Computed values

## amorphous InGaZnO4 (cooled at 270 K/ps), O atom (bonded to 1 Ga and 2 Zn; 3.31 Å from the defect) at an O vacancy (charge +2; the missing O was bonded to 1 Ga and 2 Zn; nearest metals Ga at 2.0 Å, Ga at 3.0 Å, Zn at 3.0 Å, Zn at 3.0 Å and Ga at 3.1 Å)
r2SCAN meta-GGA results
remark: not checked against measurements; a learned potential made the glass; includes a lasting rearrangement of the glass; without the cell's charged background, about 0.2 eV higher per unit of positive charge; with the core hole its sign may differ
initial-state chemical shift of the O 1s binding energy from its mean in the defect-free film: 0.01 eV
initial-state O 1s core-level binding energy shift relative to the same atom in the defect-free structure: 0.25 eV